DFT results

With HSE06, we obtain for Mg4IrCu (space group I422) a theoretical band gap E_g of 0.0 eV.
With LAK, we obtain for SrLaAgAl (space group F-43m) a volume of 30 Å^3/atom.
With HSE06+BSE, we obtain for AsNO (space group P32, #145) an E_B of the lowest-lying direct exciton of 0.532 eV, a first bright exciton energy E_X of 3.641 eV and a n at 589 nm including e–h interaction of 2.143.
With HSE06, we obtain for NaLiZrSe3 (space group C2/m, #12) (+1.6% (001) biaxial strain, out-of-plane dimension fixed) a softest optical mode frequency at q = 0 (negative if unstable) of 14.17 cm^-1.
Calculations on TaB (space group Cmcm, #63) (shear strain of +4.5% between the [100] and [010] directions) with HSE06 yield a density of states within about 0.2 eV of the Fermi energy of 0.181 states/eV per atom, a mean Fermi velocity ⟨v_F⟩ of 7.404 10⁵ m/s, an E_strained − E_unstrained of 18.09 meV atom⁻¹ and a shearing stress of 11.58 GPa.
Calculations on NaBaSF (space group P4/nmm, #129) (uniaxial strain ∥ [001]: +3.6%) with TM yield a theoretical lowest direct band-gap energy E_dir of 3.317 eV.
With PBEsol, we obtain for Mg6SO3Se2 (space group P1) (+3% biaxial strain in the (100) plane, other dimensions held) (remark: without LO-TO splitting) a highest phonon wavenumber at q = 0 (without LO–TO splitting) of 508 cm^-1.
Calculations on Ge6SSe3Te2 (space group Pmm2, #25) with HSE06 yield a CBM effective mass of 0.17 m_e.
Calculations on Pd2In3 (space group P-3m1) (-1.6% biaxial strain in the (0001) plane) with TM (remark: doubtful: the k-mesh, or the interpolation on it, may be too coarse) yield an E_strained − E_unstrained of 6.546 meV atom⁻¹ and a ⟨σ_∥⟩ (tension positive) of -3.514 GPa.
Calculations on Cd3HgMn2Te6 (space group P3m1, #156) with LDA (remark: not the ground state) yield a volume of 32 Å^3/atom.
With HSEsol, we obtain for Ta2NbRu6Pt3 (space group C2/m, #12) (pressure: 2 GPa) a theoretical band gap E_g of 0.0 eV.
Calculations on ZrS3 (space group P21/m, #11) with HSE06+D3 yield a minimum distance from Zr to its nearest neighbors of 2.596 Å and a longest Zr bond length in the first coordination shell of 2.715 Å.
With PBEsol, we obtain for Cu2AlBS4 (space group I-4) a softest optical mode frequency at q = 0 (negative if unstable) of 89.80 cm^-1.
Calculations on HfNbRu2N4 (space group P3m1, #156) with r²SCAN+rVV10 yield a density of states within about 0.2 eV of the Fermi energy of 0.381 states/eV per atom.
Calculations on scheelite-type SrMoO4 (space group I41/a) (+1.5% biaxial strain in the (001) plane) with r2SCAN yield an E_strained − E_unstrained of 2.839 meV atom⁻¹ and a ⟨σ_∥⟩ (tension positive) of 2.010 GPa.
Calculations on NaZr2BiTe2 (space group R-3m) with PBEsol yield a density of states within about 0.2 eV of the Fermi energy of 0.413 states/eV per atom, a Voigt–Reuss–Hill shear modulus of 21.37 GPa, a Young's modulus (Voigt–Reuss–Hill average) of 55.73 GPa, an elastic constant C11 of 74.20 GPa, an elastic constant C12 of 35.84 GPa and an elastic constant C13 of 35.55 GPa.